Ni3InSnS2 (R-3m), +1.5% biaxial strain in the (0001) plane | PET-MAD-S 1.6 (machine-learned potential) | V/N: 16 Å3/atom